DFT results

Formula  Symmetry  Functional  Drude plasma energy ħΩ_p [eV]  rms band velocity at the Fermi level [×10⁵ m/s]  ρ·λ [×10⁻¹⁶ Ω m²]  Minimum plasma energy ħω_p [eV]  Highest plasma frequency ω_p in any direction [eV]  Electrical resistivity times electron mean free path (ρ·λ) for transport along the best axis [×10⁻¹⁶ Ω m²]
Y₂RhGa₆  P-3m1  r2SCAN  4.12  4.36  13.7  3.98  4.39  12.2
La₅CuAg₄  P4/mmm  r2SCAN  4.50  5.40  13.7  3.78  4.82  11.9
Sr6Bi3O2  I4/mmm  r²SCAN+rVV10  1.92  2.90  42.3  1.14  2.20  31.7
CaLaPdPt  Amm2  r2SCAN  4.01  5.27  16.8  3.56  4.23  14.7
Y₃Ni₂Zn₄  C2/m  r2SCAN  4.44  4.36  11.8  3.88  5.17  9.54
Pd₅Au₂Bi  I4/mmm  r2SCAN  4.18  4.66  14.4  3.99  4.53  13.0
Hf₁₀AuSn₇  P-31m  r2SCAN  2.77  3.35  23.6  1.89  3.98  12.9
orthorhombic CoSe₂  Pnnm  r2SCAN  3.01  4.56  26.8  2.63  3.22  22.6